Calculations on TaNb₃P₄ (tantalum niobium phosphide) in #6 (uniaxial strain ε = -0.5% along [001]) with DFT (PBE) yield a longest distance from Ta to its first shell of neighbours of 2.647 Å and a mean transverse strain of 0.182 %.
With DFT (PBEsol), we obtain for C₅PbSi₅Sn in #8 (fixed GeSi₅C₅Sn cell) (remark: doubtful) a density of states within about 0.4 eV of the Fermi level of 0.167 states/eV per atom.
Calculations on HgMg₂STe₂ in #156 with DFT (PBEsol) yield a lowest optical phonon at the zone centre (negative if imaginary) of 22.27 cm⁻¹.
Calculations on PbCl2-type calcium fluoride (uniaxial strain ε = -1% along [010]) with PBEsol+D3(BJ) yield a calculated smallest direct gap of 7.601 eV. As measured, unstrained CaF2 (fluorite, Fm-3m) has a smallest direct gap of 11.7 eV (single crystal, Γ15-Γ1 interband transition, above exciton peak, reflection spectra).
Calculations on Mo₃ReS₈ (molybdenum rhenium sulfide) in #44 with vdW-DF2 yield a density of states within about 0.4 eV of the Fermi level of 0.281 states/eV per atom.
With DFT-LDA, we obtain for Ge₄S₂SeTe in #6 a hole mass (harmonic mean over directions) of 0.337 m_e.
Calculations on wurtzite cadmium selenide in #186 (under biaxial strain of +0.75% in the (0001) plane) with DFT (PBEsol) (remark: without LO-TO splitting) yield a highest zone-center phonon of 184 cm⁻¹.
Calculations on Zr₂PtNiSn₂ intermetallic in #160 (uniaxial strain ε = +1.5% along [11̄00]) with DFT (PBE) yield a hole mass (harmonic mean over directions) of 0.573 m_e, an energy relative to the unstrained cell of 2.319 meV/atom and a uniaxial stress, positive in tension of 2.435 GPa.